Computed values

- Cl at the Σ9 (221)[1-10] symmetric tilt boundary in face-centred cubic Rh, segregant areal density 1.15 nm^-2: RPBE (remark: the same calculation in r2SCAN missed its lab check) segregation energy from its most stable site in bulk Rh (negative if bound) (most stable site) -1.12 eV
- silicon (Si), Tc_{i} defect, charge 0, spin 1/2, about D2d symmetry, nucleus: Tc with 10 Si at 2.43 to 2.74 Å, part of the defect and with the most spin: r2SCAN on HSE06 geometries (remark: sensitive to the k-mesh) net spin on the atom (in its Voronoi cell) 0.431 electrons
- Sc-doped wurtzite AlN with Sc on 25% of cation sites, (0001) film under +2% biaxial strain, one quasirandom Al36Sc12N48 supercell, lowest of the unconstrained polarization-reversal paths found, 48 f.u. reversed: LDA (remark: not checked against measurements) switching barrier 61.0 meV per formula unit
- single Bi atom on freestanding 1H-MoSe2 monolayer with one Se vacancy in the top Se layer: HSE06+rVV10 on r2SCAN+rVV10 geometries (remark: not checked against measurements; the saddle is unconfirmed) barrier to pass through the sheet from where it lands (from above) 6.77 eV, barrier to pass through the sheet from where it lands (from below) 3.45 eV